First-principles data

Bi3Ir2CoHf3 in Imm2, no. 44 by Meep, on r2SCAN with the gap of HSE06 => wire grid polarizer contrast ratio at 365 nm 51.0 dB, wire-grid transmittance T at λ = 365 nm 54 %
Ru4TiSc3 in Im-3m, no. 229 by Meep, on r2SCAN => wire grid polarizer contrast ratio at 365 nm 40.4 dB, wire-grid transmittance T at λ = 365 nm 63 %
CoAs2 in P21/c by Meep, on r2SCAN with the gap of HSE06 => wire grid polarizer contrast ratio at 365 nm 46.6 dB, wire-grid transmittance T at λ = 365 nm 60 %
MgAgSb in F-43m by Meep, on r2SCAN with the gap of HSE06 => wire grid polarizer contrast ratio at 365 nm 49.9 dB, wire-grid transmittance T at λ = 365 nm 58 %
Al3Mn4Si4 in I4/mmm, no. 139, gap: HSE06, wavelength: 365, period: 100, width: 30, height: 150 by Meep, on r2SCAN => wire grid polarizer contrast ratio at 365 nm 53.8 dB, wire-grid transmittance T at λ = 365 nm 59 %
SnTe3 in P4/mmm, no. 123 by Meep, on r2SCAN+rVV10 => wire grid polarizer contrast ratio at 365 nm 22.3 dB, wire-grid transmittance T at λ = 365 nm 77 %
Pb4Dy12B3C in Im-3m, no. 229 by Meep, on r2SCAN => wire grid polarizer contrast ratio at 365 nm 40.3 dB, wire-grid transmittance T at λ = 365 nm 63 %
RuGaAl in P4/mmm by Meep, on r2SCAN => wire grid polarizer contrast ratio at 365 nm 49.2 dB, wire-grid transmittance T at λ = 365 nm 60 %